Within r2SCAN+rVV10, the reaction La-O-H* + GaMe3 → La-O-GaMe2* + CH4 (next cycle's ligand exchange; following O-H* + LaCp3 → O-La(C5H5)2* + CpH and then O-La(C5H5)2* + H2O → O-La(C5H5)(OH)* + CpH and then O-La(C5H5)(OH)* + H2O → O-La(OH)2* + CpH; the grafted La is bonded to two O and two OH of the surface) on α-cristobalite SiO2(101) with 4.9 single silanols per nm² (1.63 nm² cell) (remark: this method missed its lab check on barriers; the starting surface has a lower form) is found to have a forward barrier from the adsorbed state of 1.39 eV, a saddle-point energy relative to the reactant asymptote of -0.02 eV and a back-reaction barrier from the surface-bound products of 1.28 eV.